Crystal	Space group	System	Method	Remark	Electron affinity [eV]
Hf4PtS10	#12	two-dimensional crystal, 2-layer slab	r2SCAN+D3(BJ)	-	5.1
LuSF(11-20) surface	#166	3.9 Å thick film	HSE	-	3.1
HfTe5	#8	two-dimensional crystal, 3-layer slab	N12-SX	doubtful	4.0
Li5NBr2(010) surface	#71	6.0 Å thick film	GGA-PBEsol	-	2.2
KGaH2(001) surface	#63	4.5 Å thick film	GGA-PBEsol	-	1.8
ordered CuIn0.5Al0.5Te2(100) surface	#121	15.2 Å thick film	optPBE-vdW	-	4.0
PoGa2Se4	I4/m	(101) surface, 9.7 Å film	r²SCAN	-	4.2
Cd2HgTe3(010) surface	#9	13.8 Å thick film	HSE	-	4.1